First-principles data

Formula & Space group & Method & Calculated energy band gap [eV] \\
\hline
Ti4TaFe5 & P4/mmm & r²SCAN & 0.0 \\